Computed values

tetragonal Rh₂CuAl₃ (P4/mmm)
functional: PET-OMAD-S (machine-learned potential)
formation energy: -0.80 eV per atom

hexagonal YZrNi₄Ga₂ (P6̄m2)
functional: DFT (PBEsol)
formation energy: -0.59 eV per atom

tetragonal Sc₂ZrCu₃ (P4/mmm)
functional: DFT (PBEsol)
formation energy: -0.21 eV per atom

Sr2YS3 (P-3m1)
functional: DFT (PBEsol)
formation energy: -2.17 eV per atom